First-principles data

At the HSE06 hybrid DFT level, Bi_ad on free-standing ML 2H-MoTe₂ (remark: lacks dispersion, which matters here; not checked against measurements) shows a neutral defect formation energy relative to bulk Bi of 2.19 eV. At the r2SCAN meta-GGA level, N on O's site in amorphous In-Ga-Zn oxide (In:Ga:Zn = 1:1:2) (at an O site originally bonded to Ga at 1.83 Å, Zn at 1.95 Å, Zn at 1.97 Å, Zn at 2.05 Å) (remark: a learned potential made the glass; not checked against measurements, and a related check on crystals missed; a single hole may be bound too weakly; one site in one model; the holes would rather be in the valence band) shows a charge-state transition level (1+/0) under the CBM of 1.50 eV and a charge-state transition level (1+/0) referenced to the VBM of -0.10 eV. At the HSE06-D3(BJ)//r2SCAN+rVV10 level, the etch step (*Ge)2SiCl2 + HCl(g) → (*Ge)SiCl3 + *GeH (HCl breaking the Si-Ge back bond; once the site has reacted with 1 HCl) on Si0.5Ge0.5(100)-(2×1), with one Cl on each dimer atom (at the Si that starts bonded to Cl at 2.05, Cl at 2.07, Ge at 2.40 and Ge at 2.41 Å, whose 2.41 Å bond breaks, 1.22 nm² cell) (remark: includes the strain of a crowded layer; its k-points omit Γ, so the gap may be too wide; one random arrangement of the alloy) shows a calculated thin-slab bandgap (before the etch step, surface states included) of 1.89 eV, an energy of the highest occupied state of the initial slab, referenced to vacuum of -6.59 eV, a vacuum-referenced lowest unoccupied eigenvalue of the slab prior to the step of -4.70 eV and a calculated thin-slab band gap including surface states at the transition state of 1.74 eV. At the HSE06 hybrid DFT level, a Mg-on-Si substitution (Mg(Si)) in α-quartz silicon(IV) oxide (charge -1, spin 1/2, about C1 symmetry, nucleus: Si with 4 O at 1.56 to 1.64 Å, 3.65 Å from the atom with the most spin) (remark: HSE06, which gave the structure, may spread the hole too far; the isotropic part lacks core polarization) shows a ²⁹Si isotropic hyperfine coupling constant of 0.87 MHz and an axial component b of the ²⁹Si hyperfine tensor (A∥ = a + 2b) of -0.26 MHz. According to detailed balance with unit sticking on RPBE//rev-vdW-DF2, CH3C(CH3)NH adsorbed on Mo(111) (remark: the same calculation in rev-vdW-DF2 missed its lab check on binding energies) has a log10 of the desorption rate constant in s⁻¹ at 200 °C of 9.3, a log10 of the desorption rate constant in s⁻¹ at 300 °C of 10.8 and a log10 of the desorption rate constant in s⁻¹ at 400 °C of 11.8. According to r2SCAN meta-GGA, a Zn atom (bonded to 4 O at 1.87 to 2.17 Å) in amorphous In-Ga-Zn oxide (In:Ga:Zn = 1:3:2) (defect-free, quenched sample 3) (remark: such values missed their lab check; a learned potential made the glass) has a ⁶⁷Zn NQCC (C_Q) of 28.2 MHz and an electric-field-gradient (EFG) asymmetry η of 0.66. At the HSE06 hybrid DFT level, a Hf interstitial (Hfᵢ) in diamond cubic elemental silicon (space group No. 227) (charge +2, spin 1, about C3v symmetry, nucleus: Si with 4 Si at 2.33 to 2.44 Å and 1 Hf at 2.56 Å, 2.56 Å from the atom with the most spin) (remark: the ground state is unsure; the isotropic part lacks core polarization) shows a ²⁹Si A-tensor principal component of least magnitude of 3.68 MHz, a median-magnitude eigenvalue of A(²⁹Si) of 3.68 MHz and a largest-magnitude principal value of the ²⁹Si hyperfine tensor of 6.86 MHz. At the r2SCAN meta-GGA level, an O atom (bonded to 1 In, 1 Ga and 1 Zn; 3.19 Å from the defect) at interstitial H (charge -1; as H on metal; nearest metals In at 1.8 Å, Zn at 2.0 Å, Zn at 2.5 Å, Ga at 3.2 Å and Zn at 3.2 Å) in a-InGaZnO₄ model prepared by cooling at 270 K/ps (remark: not checked against measurements; a learned potential made the glass; usually not the lowest form at this charge; includes a lasting rearrangement of the glass; without the cell's charged background, about 0.2 eV higher per unit of positive charge; with the core hole its sign may differ) shows an O 1s XPS binding energy shift (initial-state approximation) referenced to the mean of all O sites in the defect-free film of -0.66 eV and an O 1s binding energy shift without final-state effects, relative to the same atom in the absence of the defect of -0.10 eV. According to r2SCAN+rVV10, the reaction SiMe2(NMe2)2 → SiC6H18N2(H)* (in which the surface's O-H bond parts, with what it took from the surface in brackets; SiMe2(NMe2)2 = bis(dimethylamino)dimethylsilane) on amorphous Ta2O5 with 4.7 OH per nm² (1.27 nm² cell) (remark: one patch of a glass that a learned potential made; the slab has a lower form) has a N–H bond length of the newly formed bond in the product of 1.05 Å. According to r2SCAN meta-GGA, a Zn atom (bonded to 4 O; to 5 O without the defect; 2.04 Å from the defect) at an O vacancy holding one H (charge -1; as H on metal; the missing O was bonded to 1 Ga and 3 Zn; nearest metals Zn at 1.5 Å, Zn at 1.6 Å, Zn at 1.8 Å, Zn at 2.0 Å and Zn at 3.3 Å) in non-crystalline Ga-Zn oxide of metal composition Ga:Zn = 1:2 (remark: such values missed their lab check; a learned potential made the glass; metals trap two of the electrons, and in HSE06 such forms are almost never as stable as charge +1) has a ⁶⁷Zn NQCC (C_Q) of 16.0 MHz and an electric-field-gradient (EFG) asymmetry η of 0.62. According to r2SCAN ΔSCF on r2SCAN+rVV10 geometries, a surface Ti atom (bonded to 7 Si, and to Cl of the adsorbate; 0.1 Å above the adsorbate-free surface's top heavy atom) beside reacted AlCl3 (inserted into a surface bond) on pristine C54 TiSi₂(001) (0.64 nm⁻² coverage) (remark: its lab check passed, but had no case like this; the thin slab distorts; the surface is metastable, as it has a lower form; its calibration, in a metal, may not carry over; other products may be lower) has a Ti 2p3/2 BE (vs. E_F, one-point calibration to experiment) of 454.02 eV. At the HSE06 (relaxed in HSE06) level, hydrogen interstitial defect in a-In-Ga-O, In/Ga = 3/1 (180-atom supercell, sample 2) (remark: a learned potential made the glass; the activation energy is too high, to judge by measurements) shows a migration energy for long-range transport measured from the global-minimum site, charge state +1 of 1.24 eV.